DFT results

crystal; space group; system; method; remark; result
amorphous phase of In-Ga-Zn-O with 2:3:1 cation stoichiometry; -; "Ga atom (bonded to 4 O; to 5 O without the defect; 3.78 Å from the defect) at interstitial H (charge -1; as a hydroxyl; nearest metals Ga at 2.3 Å, Zn at 2.5 Å, In at 2.6 Å, Ga at 3.1 Å and In at 3.1 Å)"; r²SCAN; "such values missed their lab check; a learned potential made the glass; metals trap two of the electrons, and in HSE06 such forms are almost never as stable as charge +1; includes a lasting rearrangement of the glass"; "⁷¹Ga NMR quadrupolar coupling parameter C_Q 19.7 MHz; EFG asymmetry parameter η 0.34"
bare wurtzite ZnO(10-10); -; reaction SiH2Cl2 → SiH2Cl* + Cl* (dissociative adsorption), 1.34 nm² cell; r²SCAN+rVV10; "this method missed its lab check on barriers; no saddle was found; the barrier from the intact adsorbed state is unknown; the path is probably at a poor site"; forward energy barrier from the beginning of the minimum-energy path 0.00 eV
atomic O adsorbed on Si/Ti-terminated C54-TiSi2(131) (axes a < b < c); -; -; rev-vdW-DF2; -; "Bader net charge Q_ads -1.45 e; work function shift on adsorption at 1 adsorbate per 1.11 nm² 0.04 eV; maximum harmonic vibrational wavenumber of the adsorbate 567 cm⁻¹"
tungsten mononitride; Pm-3m; interstitial vanadium diffusion; PBEsol on r²SCAN geometries; "not checked against measurements; a lower path may be missing"; "migration barrier in all three dimensions 6.69 eV; transition-state solution energy of V, highest saddle, vs. elemental bulk V 4.94 eV"
OH-terminated amorphous Ta₂O₅ (4.7 OH/nm²); -; "reaction O-H* + O-AlMeCl* → (O)2AlCl* + CH4 (later ligand exchange; following O-H* + AlMe2Cl → O-AlMeCl* + CH4; the grafted Al is bonded to one O and two OH of the surface), 1.27 nm² cell"; r²SCAN+rVV10; one patch of a glass that a learned potential made; "Bader charge of the reacting Al atom at the transition state 2.55 e; Bader charge of the reacting C atom at the transition state -0.69 e"
indium gallium zinc oxide; R3m; ordered model; PBEsol; -; on-site IFC of Zn (stiffest axis) 10.5 eV/Å²
monoclinic hafnium dioxide; -; titanium-for-hafnium substitution neighboring the lithium interstitial, charge -1, spin 1, about C1 symmetry, nucleus: Hf with 7 O at 2.06 to 2.25 Å, 3.53 Å from the atom with the most spin; HSE06; -; "local spin population from Voronoi analysis 0.003 electrons; N_d↑ − N_d↓ in the atom's PAW sphere 0.003 electrons"
surface reaction SiH₂I₂_ads → SiH₂I_ads + I_ads on Ti₅Si₃(0001), Si/Ti termination; -; -; rev-vdW-DF2; "not checked against measurements; the program warned about an electronic state; an adsorbate has partly split"; ΔE_rxn (species adsorbed separately) -1.75 eV
Ge(100)-(2×1):Br with one Br per dimer atom; -; etch step (*Ge)2(*GeBr)GeBr + HCl(g) → (*Ge)2GeBrCl + *GeHBr (HCl breaking the Ge-Ge dimer bond), 1.28 nm² cell; rev-vdW-DF2//r²SCAN+rVV10; r2SCAN+rVV10 missed its lab check on barriers; "activation energy E_a with respect to the adsorbed reactant state 1.71 eV; relative TS energy (separated reactants = 0) 1.53 eV; backward activation energy E_a,b 1.00 eV"
alpha-quartz silicon dioxide; -; sulfur-for-oxygen substitution neighboring a zirconium-for-silicon substitution, net spin 1 μB at charge +3 and 0 μB at charge +2, in a metastable form at charge +2; r²SCAN; "it has rearranged away from the named sites; an unsure charge correction; such values missed their lab check"; E_rel (q = +2, from the q = +3 geometry) 1.46 eV
diffusion of Ge along the fcc Rh Σ5 (310)[001] symmetric tilt GB; -; -; PBEsol; the same calculation in r2SCAN missed its lab check; "relative stability of substitutional Ge (energy above the lowest-energy Ge state there) 0.00 eV; relative energy of the substitutional Ge–vacancy pair on Rh sites, referenced to the most stable Ge state there 1.26 eV; Ge interstitial(cy) energy relative to the Ge ground-state configuration there 0.52 eV"
indium(III) antimonide; F-43m; cleavage fracture on (111) planes, cut between atomic planes 2.84 Å apart, with In outermost on one side and Sb on the other; r²SCAN; "not checked against measurements; may depend on the slab's thickness"; "ideal work of separation W_sep to create two unrelaxed surfaces 1.626 J m-2; rigid W_sep per broken bond 1.89 eV"